Fe2P2U in I4/mmm
functional: PBEsol+SOC
average DOS within approximately ±0.4 eV of the Fermi level: 1.316 states/eV per atom
maximum atom-resolved spin moment: 0.095 Bohr magnetons
largest absolute orbital contribution to an atom's magnetic moment: 0.145 Bohr magnetons

MAX-phase CGaTi2, Mn atom occupying a Ga lattice site (Mn_{Ga}), 1 in every 8 substituted
functional: HSE06
average DOS within approximately ±0.4 eV of the Fermi level: 0.299 states/eV per atom
spin polarization around the Fermi energy: 4.72 %
total magnetic moment per cell: 4.192 Bohr magnetons
maximum atom-resolved spin moment: 4.475 Bohr magnetons

B6Nb2Sc in P-31m, neutral Sc vacancy defect (Vac_{Sc}), 54-site supercell
functional: LDA
average DOS within approximately ±0.4 eV of the Fermi level: 0.197 states/eV per atom

AlFeMnRu in R3m, neutral Ru-on-Mn antisite (Ru_{Mn}), 32-site supercell
functional: r2SCAN
average DOS within approximately ±0.4 eV of the Fermi level: 0.764 states/eV per atom
spin polarization around the Fermi energy: -19.91 %
total magnetic moment per cell: 15.07 Bohr magnetons
maximum atom-resolved spin moment: 3.557 Bohr magnetons

Mg3Ru in I4/mmm, neutral Mg vacancy defect (Vac_{Mg}) (site 3 of 3), 32-site supercell
functional: r²SCAN+SOC
average DOS within approximately ±0.4 eV of the Fermi level: 0.537 states/eV per atom

AuNb6Ni in Pm-3
functional: HSE06
average DOS within approximately ±0.4 eV of the Fermi level: 0.950 states/eV per atom

AuNi4Ti in F-43m, neutral H interstitial (H_{i}), 24-site supercell
functional: r2SCAN
average DOS within approximately ±0.4 eV of the Fermi level: 0.671 states/eV per atom

TaNbCo3Cu in Amm2, W substituting for Ta, 1 in 6
functional: PBEsol
average DOS within approximately ±0.4 eV of the Fermi level: 1.324 states/eV per atom